Computed values

- purple plague (AuAl₂), dilute Sn impurity: r2SCAN (remark: it replaces Al) solution energy referenced to the solute chemical potential at saturation 0.26 eV, volume change of the host lattice 8.4 Å³ per solute atom